First-principles data

Within PBEsol on HSE06 geometries, the point defect N$_\text{O}$ in InGaZnO$_4$ (indium gallium zinc oxide) (P2/m) (Ga and Zn ordered in rows, charge +1, spin 1, on the O site with 2 Ga and 2 Zn at a mean 1.99 Å, about Cs symmetry) (remark: this charge is never the stable one) is found to have a sum of Ga atomic spin populations of 0.00 electrons, a sum of In atomic spin populations of 0.00 electrons, a sum of N atomic spin populations of 1.25 electrons, a sum of O atomic spin populations of 0.60 electrons and a sum of Zn atomic spin populations of 0.15 electrons.
The point defect Sb$_\text{Ga}$ in alpha-gallium(III) nitride (charge +1, spin 1/2, about C3v symmetry) was studied in HSE06, where its sum of Ga atomic spin populations equals 0.06 electrons, its sum of N atomic spin populations equals 0.75 electrons and its sum of Sb atomic spin populations equals 0.19 electrons.